DFT results

BEEF-vdW run on orthorhombic AlGaAsSb (#26) (remark: doubtful: it includes the strain energy of another functional's geometry) finished: ΔHf = -0.2 eV atom⁻¹
rVV10 run on TiIr2Al8 (Immm) (remark: doubtful: it includes the strain energy of another functional's geometry) finished: ΔHf = -0.6 eV atom⁻¹
HSE06 hybrid DFT run on tetragonal NiHf2 (#140) (remark: doubtful: it includes the strain energy of another functional's geometry) finished: ΔHf = -0.3 eV atom⁻¹
HSE06 hybrid DFT run on tetragonal SrRbCl2Br (#127) finished: ΔHf = -2.3 eV atom⁻¹
r2SCAN+SOC run on cubic RhMgSb (#216) (remark: doubtful: it includes the strain energy of another functional's geometry) finished: ΔHf = -0.6 eV atom⁻¹
r2SCAN meta-GGA run on monoclinic Bi2ScS4Cl (#12) (remark: doubtful: it includes the strain energy of another functional's geometry) finished: ΔHf = -1.1 eV atom⁻¹
r2SCAN+SOC run on tetragonal BiCuBa (#109) (remark: doubtful: it includes the strain energy of another functional's geometry) finished: ΔHf = -0.6 eV atom⁻¹
r2SCAN meta-GGA run on Y2TeSe (P63/mmc) (remark: doubtful: it includes the strain energy of another functional's geometry) finished: ΔHf = -1.8 eV atom⁻¹
DFT (PBEsol) run on tetragonal NiMo4Ta5 (#123) finished: ΔHf = -0.2 eV atom⁻¹
WC run on orthorhombic Al2In3N2P3 (#44) (remark: doubtful: it includes the strain energy of another functional's geometry) finished: ΔHf = -0.3 eV atom⁻¹
r2SCAN meta-GGA run on tetragonal AlInCu2Se4 (#121) (remark: doubtful: it includes the strain energy of another functional's geometry) finished: ΔHf = -0.7 eV atom⁻¹
r2SCAN meta-GGA run on hexagonal Ni2La2AsP (#187) finished: ΔHf = -1.2 eV atom⁻¹
MACE-MPA-0 (machine-learned potential) run on tetragonal Zn2La4O (#139) finished: ΔHf = -1.0 eV atom⁻¹
DFT (PBEsol) run on hexagonal Al3CuCa2 (#194) finished: ΔHf = -0.3 eV atom⁻¹
HSE06 hybrid DFT run on hexagonal WV2 (#194) (remark: doubtful: it includes the strain energy of another functional's geometry) finished: ΔHf = -0.1 eV atom⁻¹
PET-OMAD-S (machine-learned potential) run on W2Te3Se3 (P-1) (remark: doubtful: it includes the strain energy of another functional's geometry) finished: ΔHf = -0.1 eV atom⁻¹